DFT results

PBE0@PBE run on Li₂NbO₆Ta (Pmm2) finished: calculated Eg = 4.51 eV
mBJ run on HfO₆Pb₂Zr (Cm), on the lattice of Pb2ZrTiO6 finished: calculated Eg = 3.79 eV
HSE06@PBE run on LiNaO₆Ta₂ (R32) finished: calculated Eg = 4.88 eV
HSE06@PBE run on BiSbSeTe₂, atomically thin sheet finished: calculated Eg = 1.39 eV
HSE06@PBE run on AlGaIn₂O₆ (R3), +1.5% uniaxial strain along [11-20] finished: calculated Eg = 3.69 eV
PBE+D3(BJ) run on NbWS2Te2 (P3m1), -3% uniaxial strain along [11-20] finished: calculated Eg = 0.00 eV
r2SCAN+rVV10 run on HfSi2N4 (Imma) finished: calculated Eg = 1.10 eV
PBE+D3(BJ) run on 1T-NbTe₂ (P3̄m1) finished: calculated Eg = 0.00 eV [experimental value: NbTe2 (C2/m): band gap 0 eV (a metal, no gap)]